Compound; Symmetry; Case; observed; Method; Remark; Result
cubic GaN; -; -; "density 6.095 g/cm³ (zincblende); GaN (wurtzite, P63mc): cohesive energy 4.48 eV per atom"; r²SCAN; -; "density 6.09 g/cm3; energy relative to competing phases 7 meV/atom; cohesive energy of the solid 4.43 eV atom⁻¹"
tetragonal ScZrN₂; P4/mmm; -; -; Meep, on r²SCAN; -; "extinction ratio of the wire-grid polariser at a wavelength of 248 nm 30.2 dB; 248 nm transmittance as a wire-grid polarizer 46 %"
orthorhombic NaMgAu; Pnma; -; -; r²SCAN; -; "root-mean-square band velocity at EF 8.09 10⁵ m/s; plasma frequency along the a axis 5.05 eV; plasma energy along the b direction 4.99 eV; ωp (E ∥ c) 5.12 eV"
ScCu2; Imma; -; -; anisotropic Eliashberg theory in r²SCAN; -; Tc (anisotropic Eliashberg, r2SCAN, any SOC correction included) 1.4 K
monoclinic Ce₅Nb₂O₁₂; C2/m; temperature: 300; -; Boltzmann equation in PET-OMat, on a structure that the potential relaxed and DFT didn't; without scattering by electrons or spins; "average κL at 300 K (MLIP, BTE) 3.81 W m⁻¹ K⁻¹; highest principal lattice thermal conductivity at 300 K from the Peierls–Boltzmann equation with a machine-learned force field 4.23 W m⁻¹ K⁻¹; lattice contribution to the thermal conductivity at 300 K, minimized over direction (Boltzmann equation, ML interatomic potential) 3.41 W m⁻¹ K⁻¹; max/min LTC anisotropy at 300 K (MLIP-BTE) 1.24; κL,avg (300 K, isotopically pure, BTE, MLIP) 3.81 W m⁻¹ K⁻¹; 300 K lattice thermal conductivity (LTC) along a from the Peierls–Boltzmann equation using a machine-learned potential 3.77 W m⁻¹ K⁻¹"
tetragonal Ba₄LaO₅; I4; -; -; anisotropic Eliashberg theory in r²SCAN; -; Tc (anisotropic Eliashberg, r2SCAN, any SOC correction included) 0.0 K
orthorhombic Hf₂ZrSb; Cmcm; -; -; r²SCAN; -; "elastic shear modulus 35 GPa; Young modulus 94 GPa"
monoclinic BiRuO₄; P2₁/c; -; -; r²SCAN; -; E_form -1.19 eV atom⁻¹
tetragonal LaRh₃P; P4mm; (001) slab; -; r²SCAN; -; surface formation energy 1.72 J/m²
monoclinic Ag₂MgMnO₄; P2/m; -; -; r²SCAN; without scattering by spins; "phononic thermal conductivity κph parallel to the crystallographic a axis at 300 K from the BTE at the r2SCAN level 15.64 W m⁻¹ K⁻¹; b-axis lattice thermal conductivity at 300 K from the Boltzmann transport equation with r2SCAN 28.40 W m⁻¹ K⁻¹; r2SCAN BTE lattice thermal conductivity along c at 300 K 29.71 W m⁻¹ K⁻¹; Tr(κL)/3 of the isotopically pure material at 300 K (BTE, r2SCAN functional) 25.54 W m⁻¹ K⁻¹; κL along the highest-κ direction at 300 K (r2SCAN, BTE) 30.97 W m⁻¹ K⁻¹"
Th3Si2S; Immm; -; -; r²SCAN; -; "density 8.21 g/cm3; energy relative to competing phases -6 meV/atom; cohesive energy of the solid 6.24 eV atom⁻¹; electronic DOS g(EF) 0.54 per eV per atom"
Sc3GaO6; R-3; -; -; HSE06, on the structure from r²SCANh, of the electrons alone, at long wavelengths; -; "refractive index n (HSE06) 1.970; optical birefringence from the HSE06 hybrid functional 0.017"
Mg30FeGeO32; P4/mmm; -; -; r²SCAN+U; -; atomic volume 9.5 Å³/atom
monoclinic Tl₂Cu₂ZrS₄; C2/m; -; -; r²SCAN+rVV10; -; net spin moment 0.00 μB per atom
orthorhombic La₃GaO₆; Cmc2₁; -; -; Boltzmann equation in r²SCAN; -; "fraction of the phonon thermal conductivity carried by interband tunneling at 300 K (r2SCAN BTE) 11.48 %; ratio of maximum to minimum directional lattice thermal conductivity at 300 K from the Boltzmann transport equation with the r2SCAN functional 1.65; lattice thermal conductivity along the least conductive direction at 300 K (BTE, r2SCAN) 2.54 W m⁻¹ K⁻¹; average phonon broadening relative to mode frequency at 300 K from the BTE with the r2SCAN functional 2.58 %; κl,avg (300 K, phonon BTE, r2SCAN) 3.23 W m⁻¹ K⁻¹"
orthorhombic Mg₂ZnTe₃; Cmc2₁; -; -; r²SCAN; -; calculated Kane energy EP of the lowest direct interband transition 13.43 eV